DFT results

Calculations on ZrNbVN3 in Cm (on the lattice of TaNbVN3) with PBEsol yield a total EPC strength λ of 0.248 and an electronic mean free path ℓ at room temperature of 6.251 nm.